Calculated properties

* Ag7IrF12 in P-1: r2SCAN logarithmic volume derivative of the magnetic moment -0.20, bulk modulus (K) 44.3 GPa
* BiNbTi₆ in Amm2, #38: r2SCAN logarithmic volume derivative of the magnetic moment 3.23, bulk modulus (K) 106 GPa
* ordered Ba₀.₅Sr₀.₅ in P2₁/m, #11: r2SCAN logarithmic volume derivative of the magnetic moment 0.26, bulk modulus (K) 9.8 GPa
* ZrTiAgAu in P4mm: r2SCAN logarithmic volume derivative of the magnetic moment 3.23, bulk modulus (K) 125 GPa
* Zr3Cu5 in P4/mmm: r2SCAN logarithmic volume derivative of the magnetic moment 0.85, bulk modulus (K) 133 GPa
* Fe₂InSc₂ in C2/m, #12: r2SCAN logarithmic volume derivative of the magnetic moment 0.69, bulk modulus (K) 85.3 GPa
* Ca₃Co₄Ge₄ in I4̄3m, #217: r2SCAN logarithmic volume derivative of the magnetic moment 4.44, bulk modulus (K) 82.9 GPa
* FeIr₃Ti₄ in I4/mmm, #139: r2SCAN logarithmic volume derivative of the magnetic moment 1.81, bulk modulus (K) 217 GPa
* CuFePtRh in F4̄3m, #216: r2SCAN logarithmic volume derivative of the magnetic moment 0.28, bulk modulus (K) 219 GPa
* Al₂Ni₁₃ in P1̄, #2: r2SCAN logarithmic volume derivative of the magnetic moment 1.51, bulk modulus (K) 204 GPa
* Au₂Pd₅V in I4/mmm, #139: r2SCAN logarithmic volume derivative of the magnetic moment 1.79, bulk modulus (K) 174 GPa
* TiFeRhPt in I-4m2: r2SCAN logarithmic volume derivative of the magnetic moment 0.81, bulk modulus (K) 212 GPa
* GaMn₈Nb₃ in P3m1, #156: r2SCAN logarithmic volume derivative of the magnetic moment 1.97, bulk modulus (K) 88.5 GPa
* Mn₄Si₄Zr₃ in Immm, #71: r2SCAN logarithmic volume derivative of the magnetic moment 1.40, bulk modulus (K) 123 GPa
* Ta₄Ti₅W₂ in P1̄, #2: r2SCAN logarithmic volume derivative of the magnetic moment 9.88, bulk modulus (K) 157 GPa
* CoCrFe₄ in P4/mmm, #123: r2SCAN logarithmic volume derivative of the magnetic moment 0.93, bulk modulus (K) 172 GPa
* CrCuMnS₄ in Imma, #74: r2SCAN logarithmic volume derivative of the magnetic moment 0.89, bulk modulus (K) 93.0 GPa
* Al₄Fe₅V in P4/mmm, #123: r2SCAN logarithmic volume derivative of the magnetic moment 0.90, bulk modulus (K) 158 GPa
* Ti8PdSn2 in C2/m: r2SCAN logarithmic volume derivative of the magnetic moment 2.12, bulk modulus (K) 115 GPa
* Cu₂MnPt in I4/mmm, #139: r2SCAN logarithmic volume derivative of the magnetic moment 0.28, bulk modulus (K) 166 GPa
* Fe₂NdSi₂ in I4/mmm, #139: r2SCAN (remark: 4f moments left out) logarithmic volume derivative of the magnetic moment 0.66, bulk modulus (K) 120 GPa
* Ba₂HfIrO₆ in Fm3̄m, #225: r2SCAN logarithmic volume derivative of the magnetic moment 0.12, bulk modulus (K) 182 GPa
* CrPd9Ga2 in P4/mmm: r2SCAN logarithmic volume derivative of the magnetic moment 0.80, bulk modulus (K) 173 GPa
* Al₄CoRh₅ in P4/mmm, #123: r2SCAN logarithmic volume derivative of the magnetic moment 0.13, bulk modulus (K) 212 GPa
* Heusler Co₂MnSb: r2SCAN logarithmic volume derivative of the magnetic moment 0.23, bulk modulus (K) 181 GPa
* NiRh₂Y₃ in P3̄m1, #164: r2SCAN logarithmic volume derivative of the magnetic moment 20.7, bulk modulus (K) 103 GPa
* CoFe₄Ir₅ in Pmmm, #47: r2SCAN logarithmic volume derivative of the magnetic moment 0.67, bulk modulus (K) 250 GPa
* Gd₁₀O₃Si₈ in P6/mmm, #191: r2SCAN logarithmic volume derivative of the magnetic moment 0.01, bulk modulus (K) 96.6 GPa
* AsMn₂Te in P6̄m2, #187: r2SCAN logarithmic volume derivative of the magnetic moment 0.43, bulk modulus (K) 63.9 GPa
* TiAgIn in Cmcm: r2SCAN logarithmic volume derivative of the magnetic moment 0.63, bulk modulus (K) 98.2 GPa
* OSc₅ in C2/c, #15: r2SCAN logarithmic volume derivative of the magnetic moment 0.22, bulk modulus (K) 75.3 GPa
* CCrMo in P2₁/c, #14: r2SCAN logarithmic volume derivative of the magnetic moment 3.28, bulk modulus (K) 199 GPa